Within r2SCAN+rVV10, CrPSe3S in C2/m (calculated at 600 K) is found to have a median mean free path of heat carriers of 32 nm, a median group velocity of heat-carrying phonons of 2.2 km/s and a κ-weighted median phonon relaxation time of 13 ps.